DFT results

crystal, system, theory, remark, "migration barrier in the easiest direction minus the bulk's, plus the segregation energy [eV]"
diffusion of the Si vacancy along the coincidence interface of tetragonal MoSi2(110) with Ti(0001), "commensurate 4:9 supercell, rotated 0.1°, with Ti strained 2.8%/2.5%", r2SCAN, this method missed its lab check; an idealized interface, 0.28